Computed values

Crystal, Space group, System, Functional, Remark, Result
TiNb2S6, P-3m1, -, vdW-DF3-opt2, -, formation energy from the elements -1.23 eV/atom
Bi3SbS6, Pm, -, r2SCAN, -, density 5.89 g/cm³; energy above the convex hull of competing phases 28 meV per atom; cohesive energy (E_coh) 3.08 eV/atom
LiBiO3(011) slab, "Pccn, orthorhombic", -, r2SCAN, -, surface energy 1.31 J/m^2
Ni2BeSi2, "P4/mmm, tetragonal", -, r2SCAN, -, mean atomic volume 11.2 Å³/atom
Ba3PtO4, Pmm2, -, r2SCAN, -, density 7.49 g/cm³; cohesive energy (E_coh) 5.23 eV/atom
La2Hf, I4/mmm, (001) surface, r²SCAN+rVV10, -, electron work function 2.88 eV
Ti4AgGa7Al4(001) slab, "P-42m, tetragonal", -, r2SCAN, -, surface energy 1.45 J/m^2
HfTa2B2, "P4_2/mnm, tetragonal", -, r2SCAN, -, formation energy from the elements -0.65 eV/atom
Mn15Co21Zn2, P-1, interstitial H, r2SCAN, -, H binding energy (one added atom) 0.09 eV; V(host + one H atom) − V(host) 2.5 Å^3; change in total magnetization of the cell upon insertion of one H atom -0.42 Bohr magnetons; total moment difference M_tot(host) − M_tot(host + one H atom) 0.42 Bohr magnetons
CsAl2SbTe2, P-4m2, (001) surface, r²SCAN+rVV10, -, ionization energy (IE) calculated with a semilocal XC functional 1.80 eV; electron affinity (semilocal DFT) 0.39 eV
Ni8CrGe7Te8O48, "P312, trigonal", -, r²SCAN+U, -, mean atomic volume 10.6 Å³/atom
Co2AsP3, "P2_1, monoclinic", -, r2SCAN, -, mean atomic volume 13.5 Å³/atom
Ag2CdSnSe4, Pc, -, HSE06, -, computed VBM–CBM gap 1.00 eV
zinc-blende GeC(311) slab, -, -, r2SCAN, may be polar, surface energy 2.66 J/m^2
Pt3AlSi5, Imm2, -, r2SCAN, -, formation energy from the elements -0.58 eV/atom
LiAl2SbTe2, "I-4m2, tetragonal", -, HSE06, -, computed VBM–CBM gap 1.96 eV